Simulation summary

compound	method	remark	log10 of the upper limit to the high-pressure-limit rate constant (s⁻¹) at 200 °C	log10 of the upper limit to the high-pressure-limit rate constant (s⁻¹) at 300 °C	log10 of the upper limit to the high-pressure-limit rate constant (s⁻¹) at 400 °C
gas-phase reaction Li(OiPr) → Li + OiPr	a collision-limit estimate on ωB97M-V//PBE0-D3(BJ)	not checked against measurements	-25.8	-18.4	-13.2